First-principles data

compound, symmetry, case, functional, remark, result
disilicon dinitride oxide, Cmc21, "O monovacancy (V_{O}), net spin 0 μB at charge +2 and 1 μB at charge +1", HSE, one charge is never the lowest (negative U); such values missed their lab check, "relaxation energy in charge state +2, from the equilibrium geometry of charge state +1 1.98 eV; Huang–Rhys factor in charge state +2, starting from the geometry of charge state +1 65; effective harmonic phonon energy of the q = +2 potential energy curve in the +2/+1 configuration coordinate diagram 28 meV; relaxation energy in charge state +1, from the equilibrium geometry of charge state +2 2.31 eV; Huang–Rhys factor in charge state +1, starting from the geometry of charge state +2 63; effective harmonic phonon energy of the q = +1 potential energy curve in the +2/+1 configuration coordinate diagram 34 meV"
the gas-phase protolysis BBr3 + HCl → BBr2Cl + HBr, -, -, r²SCAN-D4//ωB97X-D3(BJ), the same calculation in ωB97M-V missed its lab check on activation energies, H(TS) − H(separated reactants) at 298 K on the singlet (S = 0) surface 66.1 kJ mol⁻¹
CHCCHCHCC* → CCCHCHCC* + H* on Mo(111), -, -, r²SCAN+rVV10//rev-vdW-DF2, not checked against measurements, ΔE of reaction with adsorbates at infinite separation -0.27 eV
beta-gallium sesquioxide, C2/m, "substitutional Mn impurity at the Ga site (Mn_{Ga}), charge 0, spin 2, on the Ga site with 6 O at a mean 2.00 Å, about C1 symmetry, nucleus: Ga with 4 O at 1.83 to 1.87 Å, 3.31 Å from the atom with the most spin", HSE, -, C_Q(⁶⁹Ga) 15.8 MHz; nuclear quadrupole coupling asymmetry η 0.46; Voronoi spin population of the atom 0.004 electrons; integrated s spin density inside the atomic PAW sphere 0.002 electrons; p-projected spin magnetization within the atom's PAW sphere 0.002 electrons
wurtzite AlN co-doped with Mg (25% of cation sites) and Ta (12.5% of cation sites), -, "stress-free, one quasi-random Al30Mg12Ta6N48 cell", r²SCAN+rVV10, not checked against measurements, a lattice parameter 3.218 Å; c-axis lattice constant 5.051 Å
zinc monoxide, -, "substitutional F impurity at the O site (F_{O}), in its lowest form at each charge", r²SCAN, not checked against measurements, "lowest principal value of the force dipole tensor at defect charge q = +1, Fermi level at the top of the valence band (positive when it dilates the crystal) 4.9 eV; intermediate principal value of the force dipole tensor (elastic dipole, positive for dilation of the crystal) in the +1 charge state, E_F at the valence band top 6.1 eV; maximum principal elastic dipole, charge +1, E_F − E_VBM = 0 (positive for expansion) 6.1 eV"
PSG with a cation fraction P/(P + Si) of 1/9 (model Si32P4O74), -, "reaction P=O + NH3 → P(NH2)-OH of one molecule with one P=O bond, mean over 3 typical bonds", r²SCAN+rVV10, "barely checked against measurements; the glass is a bond-switching model; probably about 0.2 eV too low, to judge by coupled cluster on molecules", E_TS (vs. free gas + empty glass) 1.43 eV
amorphous SiO2 with 2.1 OSiMe3 and 2.1 OH per nm², -, "F atom (in F5Mo; bonded to Mo; one of 5 alike) of reacted MoF6 (split into CH3F5Mo (with CH3 from the slab, with no bond to the surface) and F (on Si)), coverage 0.69 per nm²", r²SCAN ΔSCF on r²SCAN+rVV10 geometries, "its lab check passed, but had no case like this; one small patch, and a learned potential made the glass; the surface is metastable, as it has a lower form; other products may be lower; less sure, as electrons probably drifted into a level that the hole pulls down", binding energy E_b of the fluorine 1s level with respect to the vacuum level of the surface without adsorbates (calibrated to one measured line) 690.65 eV
"P42/nmc tetragonal ZrO2, Cd on 9.38% of cation sites, compensating O vacancies on 4.69% of O sites", -, "stress-free, one quasi-random Zr29Cd3O61 cell", HSE, "not checked against measurements; the tetragonal cell is distorted, and is tetragonal only on average", smallest pseudocubic lattice constant 5.094 Å; intermediate pseudocubic lattice parameter 5.123 Å; long-axis lattice parameter of the pseudocubic cell 5.141 Å
iridium, Fm-3m, "(3 -1 1) facet, unreconstructed, vicinal to (100)", RPBE on rescaled PBEsol geometries, not checked against measurements, surface energy 2.61 J m-2
an O vacancy with added 2 H near the interface of amorphous HfO2 on amorphous In3GaZn2O8, -, 0.0 Å into the amorphous HfO2 from interface 2, HISS, one site in one model; one charge is only metastable; the glass itself may hold the carrier; includes a wider rearrangement of the stack; the same calculation in HSE06 missed its lab check, Fermi level above the amorphous In3GaZn2O8 VBM at which charge states +2 and 0 have equal formation energy 3.95 eV
gas-phase conversion of SiCl(CH3)3 to CH3SiCl(CH3)SiH3 via silylation by SiH4 with release of CH4, -, -, ωB97X-D3(BJ), -, entropy of the singlet transition state relative to the separated reactants at 298 K and 1 bar -137.2 J/(mol K); ZPE(TS) − ΣZPE(isolated reactants) for the singlet path 2.9 kJ mol⁻¹
"HfO2 (amorphous, 6.7 surface OH per nm²)", -, "surface Hf atom (bonded to 6 O, and to O of the adsorbate; 2.3 Å below the adsorbate-free surface's top heavy atom; one of 2 alike) beside intact adsorbed butanal, coverage 0.84 per nm²", HSE06 ΔSCF on r²SCAN+rVV10 geometries, "its lab check passed, but had no case like this; one small patch, and a learned potential made the glass; a bond of the surface opens; less sure for a transition metal in a compound", ΔBE(Hf 4f7/2) vs. the substrate peak 0.51 eV
"Ge–Hg pair (neutral atoms, isolated)", -, "lowest electronic state found, classical scattering by the repulsive part of the potential, by centre-of-mass energy", scalar-relativistic r²SCAN, not checked against measurements, cross section for momentum transfer at an energy of 100 eV 4.84 Å²; cross section for momentum transfer at an energy of 300 eV 3.17 Å²; cross section for momentum transfer at an energy of 1000 eV 1.79 Å²; cross section for momentum transfer at an energy of 3000 eV 0.988 Å²
the aqueous cleavage of the Si-H bond of Si(OSiH3)3-H (a cluster model of silicon's native oxide) by HF with HCl, -, "3 further explicit waters, etchant at 1 mol/L, its parts already together, associative path", r²SCAN-D4/SMD//B3LYP-D4, this method missed its lab check, "relative Gibbs energy of the pre-reactive complex (25 °C, separated reactants as zero) 34.9 kJ mol⁻¹; free energy of TS1 with respect to the isolated reactants at 25 °C (Si–F formation with 3 H transfers) 72.8 kJ mol⁻¹; Gibbs free energy of the intermediate (adduct) relative to the separated reactants at 25 °C 50.3 kJ mol⁻¹; Gibbs energy change from the separated reactants to transition state 2 (Si–H bond scission accompanied by hydrogen transfer) at 25 °C 90.7 kJ mol⁻¹; G_rel of the product complex (25 °C, reference: infinitely separated reactants) -70.1 kJ mol⁻¹"
splitting of surface-bound AlH2(acac) into AlH2 and acac adsorbates on the Al3Sc(111) surface terminated by aluminum and scandium, -, acac: acetylacetonate, rev-vdW-DF2, -, "transition-state Al–O bond length for the bond being broken 2.36 Å; magnitude of the imaginary frequency at the transition state in the rigid-slab approximation 109 cm⁻¹; transition-state net Bader charge of the adsorbate -2.56 e; ZPE correction to E_a,fwd -0.05 eV"